First-principles data

the Cr-Ir-Pt compound CrIrPt2 in P4/mmm, tetragonal was studied in DFT-r2SCAN, where its unscreened Drude plasma frequency ħω_p equals 6.44 eV, its smallest principal Drude plasma energy ħω_p equals 6.24 eV, its LSPR quality factor −ε′/ε″ (λ = 633 nm) equals 0.21, its opaque-surface solar absorptance α_sol equals 31 %, its visible light transmittance of a 10 nm film equals 15 % and its spectral extent of optical hyperbolicity equals 0.00 eV.